Computed values

[r2SCAN] Dy2NiSn6 (space group #65): density = 8.42 g/cm^3, formation energy with respect to competing phases = -9 meV per atom, DOS at EF = 0.32 per eV per atom
[r2SCAN] K2S9Sc6 (space group #162): density = 2.79 g/cm^3, formation energy with respect to competing phases = 19 meV per atom, E_coh = 5.20 eV atom⁻¹, DOS at EF = 0.30 per eV per atom
[r2SCANh] CaN16O24UZr22 (space group #6): density = 5.21 g/cm^3
[r2SCAN] Sc3Hf2Ga3 (space group P63/mcm): density = 7.11 g/cm^3, formation energy with respect to competing phases = 39 meV per atom, E_coh = 4.70 eV atom⁻¹, DOS at EF = 0.87 per eV per atom
[r2SCAN] AlZr2O4(AsO4) (space group I-4): density = 5.51 g/cm^3, formation energy with respect to competing phases = 24 meV per atom, E_coh = 6.31 eV atom⁻¹
[r2SCAN] KLaO4Ti (space group #129): density = 4.85 g/cm^3, formation energy with respect to competing phases = -23 meV per atom, E_coh = 6.24 eV atom⁻¹
[r2SCAN] Lu2MgSiO6 (space group P21/c): density = 8.22 g/cm^3, formation energy with respect to competing phases = 65 meV per atom, E_coh = 6.63 eV atom⁻¹
[r2SCAN] Os3SiTi2 (space group #194): density = 12.88 g/cm^3, formation energy with respect to competing phases = 338 meV per atom, E_coh = 6.80 eV atom⁻¹, DOS at EF = 1.01 per eV per atom
[r2SCAN] Ag2Al2AuGa4Li3O12 (space group #12): density = 6.58 g/cm^3, E_coh = 4.81 eV atom⁻¹
[r2SCAN+rVV10] Al4Li2MgTe8 (space group #81): density = 4.16 g/cm^3, formation energy with respect to competing phases = 28 meV per atom, E_coh = 3.40 eV atom⁻¹
[r2SCAN+rVV10] Ba3O3Pb2 (space group #129): density = 7.77 g/cm^3, formation energy with respect to competing phases = 24 meV per atom, E_coh = 4.78 eV atom⁻¹, DOS at EF = 0.14 per eV per atom
[r2SCAN] AsCuTe (space group #62): density = 5.96 g/cm^3, formation energy with respect to competing phases = -5 meV per atom, E_coh = 3.08 eV atom⁻¹, DOS at EF = 0.18 per eV per atom
[r2SCAN] Sc4Sn2N3 (space group P-3m1): density = 5.56 g/cm^3, formation energy with respect to competing phases = 108 meV per atom, E_coh = 5.61 eV atom⁻¹, DOS at EF = 0.31 per eV per atom
[r2SCAN+rVV10] BeWH4CO4 (space group #186): density = 3.80 g/cm^3, formation energy with respect to competing phases = 33 meV per atom, E_coh = 5.19 eV atom⁻¹
[r2SCAN] Zr2Ge2PS (space group P4mm): density = 6.02 g/cm^3, formation energy with respect to competing phases = 91 meV per atom, E_coh = 5.33 eV atom⁻¹, DOS at EF = 0.20 per eV per atom
[r2SCAN] HgTi2S4 (space group P2/m): density = 3.97 g/cm^3, formation energy with respect to competing phases = 24 meV per atom, E_coh = 4.36 eV atom⁻¹, DOS at EF = 0.28 per eV per atom
[PBEsol] nine-layer rhombohedral barium ruthenate: density = 7.10 g/cm^3, formation energy with respect to competing phases = -25 meV per atom, DOS at EF = 0.47 per eV per atom
[r2SCAN+U] Ag8F48Mn7Po (space group #1): density = 4.67 g/cm^3, formation energy with respect to competing phases = 10 meV per atom
[r2SCAN] Na2O8P2Si (space group #147): density = 2.87 g/cm^3, formation energy with respect to competing phases = 31 meV per atom, E_coh = 5.31 eV atom⁻¹
[r2SCAN] Sc4P3 (space group R-3m): density = 3.19 g/cm^3, formation energy with respect to competing phases = 72 meV per atom, E_coh = 5.18 eV atom⁻¹, DOS at EF = 0.31 per eV per atom
[optB86b-vdW] Se2SnSr (space group #129): density = 5.22 g/cm^3
[r2SCAN] Cu18Ga9GdIn8O36 (space group #164): density = 6.37 g/cm^3, formation energy with respect to competing phases = 87 meV per atom, E_coh = 4.48 eV atom⁻¹
[r2SCAN] Hg12Mg17 (space group #217): density = 7.60 g/cm^3, formation energy with respect to competing phases = 93 meV per atom, E_coh = 1.33 eV atom⁻¹, DOS at EF = 0.34 per eV per atom
[r2SCAN] Sr5ZnSn2N2 (space group P4/mmm): density = 4.85 g/cm^3, formation energy with respect to competing phases = 37 meV per atom, E_coh = 3.38 eV atom⁻¹, DOS at EF = 0.28 per eV per atom
[r2SCAN] RaSnO3 (space group P63/mmc): density = 8.66 g/cm^3, formation energy with respect to competing phases = -25 meV per atom, E_coh = 5.01 eV atom⁻¹
[r2SCAN] Al4Ge3O12 (space group #18): density = 4.65 g/cm^3, formation energy with respect to competing phases = 46 meV per atom, E_coh = 5.73 eV atom⁻¹
[r2SCAN] Co3NPt (space group #63): density = 11.39 g/cm^3, formation energy with respect to competing phases = 217 meV per atom, E_coh = 4.81 eV atom⁻¹, DOS at EF = 0.57 per eV per atom
[r2SCAN+rVV10] C3TiV5 (space group #12): density = 5.54 g/cm^3, formation energy with respect to competing phases = 70 meV per atom, E_coh = 6.42 eV atom⁻¹, DOS at EF = 0.56 per eV per atom
[r2SCAN] orthorhombic platinum silicide: density = 12.29 g/cm^3, formation energy with respect to competing phases = -32 meV per atom, E_coh = 5.86 eV atom⁻¹, DOS at EF = 0.22 per eV per atom; vs lab value: density 12.4 g/cm³ (300 K)
[optB86b-vdW] InSi4S (space group R-3m): density = 3.20 g/cm^3, formation energy with respect to competing phases = 20 meV per atom
[PBEsol] Re5B6 (space group P63/mmc): density = 14.94 g/cm^3, formation energy with respect to competing phases = 29 meV per atom, DOS at EF = 0.22 per eV per atom
[r2SCAN+rVV10] D022 niobium trialuminide: density = 4.60 g/cm^3, formation energy with respect to competing phases = -79 meV per atom, E_coh = 4.98 eV atom⁻¹, DOS at EF = 0.13 per eV per atom; vs lab value: NbAl3 (DO22, I4/mmm): density 4.5 g/cm³ (approximate)